Formula  System  Theory  Remark  Result
hydrogen interstitial defect in a-In-Zn-O, In/Zn = 2/1  charge +1, as a hydroxyl whose O is bonded to Zn at 2.00 Å, In at 2.19 Å, In at 2.31 Å, with the next O 1.97 Å from H  r2SCAN  a learned potential made the glass; this method's wavenumbers just missed their lab check  harmonic O–H bond-stretching wavenumber 3478 cm^-1; oxygen–hydrogen bond length 0.978 Å; QTAIM charge of H 0.60 e
hydrogen interstitial defect in a-In-Hf-O, In/Hf = 5/1  charge +1, as a hydroxyl whose O is bonded to In at 2.21 Å, In at 2.28 Å, In at 2.36 Å, with the next O 2.04 Å from H  r2SCAN  a learned potential made the glass; this method's wavenumbers just missed their lab check  harmonic O–H bond-stretching wavenumber 3632 cm^-1; oxygen–hydrogen bond length 0.972 Å; QTAIM charge of H 0.58 e
H_i defect in amorphous In-W-Zn oxide, cation ratio In:W:Zn = 3:1:2  charge +1, as a hydroxyl whose O is bonded to In at 2.12 Å, In at 2.31 Å, In at 2.43 Å, with the next O 2.36 Å from H  r2SCAN  a learned potential made the glass; this method's wavenumbers just missed their lab check  harmonic O–H bond-stretching wavenumber 3620 cm^-1; oxygen–hydrogen bond length 0.972 Å; QTAIM charge of H 0.58 e
interstitial H in amorphous In-Ga oxide (In:Ga = 1:5)  charge +1, as a hydroxyl whose O is bonded to Ga at 1.84 Å, Ga at 1.89 Å, with the next O 1.52 Å from H  r2SCAN  a learned potential made the glass; this method's wavenumbers just missed their lab check  harmonic O–H bond-stretching wavenumber 2541 cm^-1; oxygen–hydrogen bond length 1.027 Å
hydrogen interstitial defect in a-In-Si-O, In/Si = 14/1  charge -1, as a hydroxyl whose O is bonded to In at 2.15 Å, In at 2.26 Å, In at 2.36 Å, with the next O 2.18 Å from H  r2SCAN  a learned potential made the glass; this method's wavenumbers just missed their lab check  harmonic O–H bond-stretching wavenumber 3647 cm^-1; oxygen–hydrogen bond length 0.969 Å; QTAIM charge of H 0.57 e
hydrogen interstitial defect in a-In-Si-O, In/Si = 5/1  charge -1, as a hydroxyl whose O is bonded to In at 2.10 Å, In at 2.25 Å, with the next O 1.85 Å from H  r2SCAN  a learned potential made the glass; this method's wavenumbers just missed their lab check  harmonic O–H bond-stretching wavenumber 3612 cm^-1; oxygen–hydrogen bond length 0.969 Å; QTAIM charge of H 0.58 e
interstitial H in amorphous In2O3 (in cells of 150 atoms)  charge +1, as a hydroxyl whose O is bonded to In at 2.16 Å, In at 2.24 Å, In at 2.31 Å, with the next O 1.5 Å from H  r2SCAN  a learned potential made the glass; this method's wavenumbers just missed their lab check  harmonic O–H bond-stretching wavenumber 2616 cm^-1; oxygen–hydrogen bond length 1.020 Å; QTAIM charge of H 0.63 e
hydrogen interstitial defect in a-In-Sn-O, In/Sn = 1/1  charge -1, as a hydroxyl whose O is bonded to Sn at 2.12 Å, In at 2.20 Å, with the next O 1.6 Å from H  r2SCAN  a learned potential made the glass; this method's wavenumbers just missed their lab check  harmonic O–H bond-stretching wavenumber 2887 cm^-1; oxygen–hydrogen bond length 1.006 Å; QTAIM charge of H 0.60 e
H_i defect in amorphous Al-Sn-Zn oxide, cation ratio Al:Sn:Zn = 1:2:4  charge -1, as a hydroxyl whose O is bonded to Zn at 1.97 Å, Sn at 2.10 Å, with the next O 1.81 Å from H  r2SCAN  a learned potential made the glass; this method's wavenumbers just missed their lab check  harmonic O–H bond-stretching wavenumber 3368 cm^-1; oxygen–hydrogen bond length 0.981 Å; QTAIM charge of H 0.60 e
H_i defect in amorphous In-Sn-Zn oxide, cation ratio In:Sn:Zn = 4:1:1  charge +1, as a hydroxyl whose O is bonded to Zn at 2.05 Å, In at 2.22 Å, In at 2.23 Å, with the next O 1.92 Å from H  r2SCAN  a learned potential made the glass; this method's wavenumbers just missed their lab check  harmonic O–H bond-stretching wavenumber 3463 cm^-1; oxygen–hydrogen bond length 0.979 Å; QTAIM charge of H 0.61 e